Simulation summary

- triclinic Al2Ga4AsP5 (P1): B1WC (remark: doubtful: it includes the strain energy of another functional's geometry) mixing enthalpy with respect to R3 Ga6AsP5 and R3 Al6AsP5 1.948 meV/atom